DFT results

the aqueous cleavage of the Ga-P bond of Ga(OH)2(H2O)-PH2 (a cluster model of GaP) by H3PO4, 1 further explicit water, etchant at 1 mol/L, a path on which the metal first binds the new group by ωB97M-V/SMD//B3LYP-D4 (remark: this method missed its lab check; the change with temperature is unreliable; the metal has fewer neighbors than in many solids, so may react far more easily than its film; the metal may hold too few waters; ωB97M-V's barriers on metals are below measured ones) -> largest free energy barrier at 80 °C measured from the reactants or any preceding minimum 63.3 kJ/mol, log₁₀(k$_{TST}$/s⁻¹) per bond (80 °C, [etchant] = 1 M) 3.5, largest free energy barrier at 160 °C measured from the reactants or any preceding minimum 62.9 kJ/mol, log₁₀(k$_{TST}$/s⁻¹) per bond (160 °C, [etchant] = 1 M) 5.4
GaN, Al–N complex ($\mathrm{Al_{Ga}}$–$\mathrm{N_{i}}$), charge 0, C1 symmetry, local vibrational mode: the highest of 6, mainly a stretch of N-N by DFT-r2SCAN -> mode kinetic energy fraction on the defect N 0.55, squared amplitude of the normalized mass-weighted eigenvector on one N atom at a distance of 1.37 Å from the defect N 0.44, inclination to the c axis of the motion of the nitrogen atom in the defect 89 degrees
m-ZrO$_2$, Zr-site Mo, charge -1, spin 3/2, about C1 symmetry, nucleus: O with 2 Zr at 2.00 to 2.13 Å and 1 Mo at 2.03 Å, 2.03 Å from the atom with the most spin by r2SCAN on HSE06 geometries (remark: in a test radical the isotropic part was over 25% off the all-electron value) -> Fermi contact hyperfine coupling a$_{iso}$ of ¹⁷O -2.01 MHz, ¹⁷O dipolar hyperfine coupling T (A∥ = a$_{iso}$ + 2T) 1.58 MHz
uncoated MgO(100) substrate, ordered monolayer of the alcohol C18H38O (R-OH → RO* + H*, R = octadecyl, H* on a surface anion), coverage 4.55 molecules nm⁻², 2 per surface cell by r2SCAN+rVV10 on rev-vdW-DF2 geometries (remark: not checked against measurements; protons moved, so the layer isn't quite the equation's product) -> energy of reaction per attached molecule starting from the unfunctionalised substrate and the gas (negative if downhill) -2.39 eV